single Ru adatom on the Cu(111) surface alloy with 25 at.% Ir in the outermost layer | transition-state theory on RPBE with r2SCAN+rVV10's prefactor (remark: not checked against measurements; the added element's arrangement is assumed) | hopping rate per path in the easiest direction at 25 °C 54 s⁻¹ | hopping rate per path in the easiest direction at 100 °C 7200 s⁻¹ | hopping rate per path in the easiest direction at 250 °C 1.9e+06 s⁻¹ | hopping rate per path in the easiest direction at 400 °C 4.1e+07 s⁻¹